Simulation summary

According to RPBE on rescaled PBEsol geometries, B atom adsorption on the (111) surface of Cu [No. 225] ((1×1) (332) vicinal, B-type step, close-packed with triangular microfacet, w = 11.7 Å, B in fcc site at terrace centre (3 Cu neighbours), B density 1 per 7.6 Å of step) (remark: not checked against measurements) has an E − E(most stable terrace site) of 0.03 eV.